First-principles data

Calculations on an O vacancy near the interface of GeO2 on Ge(001) (4.9 Å into the amorphous GeO2 from interface 2, at a site bonded to 2 Ge) with HISS (remark: one site in one model; not converged with the cell's size; the same calculation in HSE06 missed its lab check) yield a transition level above valence band of Ge (+2/0) of 0.09 eV.
Calculations on an O vacancy near the interface of Al2O3 on Ge(001) (3.4 Å into the amorphous Al2O3 from interface 2, the lower (001) face of Ge against Al2O3, at a site bonded to 3 Al) with r2SCAN (remark: one site in one model; one charge is only metastable; a nearby site is lower; a lower state of another sort isn't counted; includes a wider rearrangement of the stack; not converged with the cell's size; the same calculation in HSE06 missed its lab check) yield a transition level above valence band of Ge (+1/0) of 0.66 eV.
With HISS, we obtain for a Ge dangling bond (backed by two Ge and one O) near the interface of SiO2 on Ge(001) (0.6 Å into the Ge from interface 1) (remark: one site in one model; the same calculation in HSE06 failed its lab check on Si and SiC) a transition level above valence band of Ge (+1/-1) of 0.29 eV.
With HSE06, we obtain for a Ge dangling bond (backed by two Ge and one O) with P in place of the Ge near the interface of HfO2 on Ge(001) (0.3 Å deep in Ge, interface 2, bottom Ge(001)/HfO2 interface) (remark: one site in one model; a metastable level; includes a wider rearrangement of the stack; this method missed its lab check) a transition level above valence band of Ge (-1/-2) of 0.41 eV.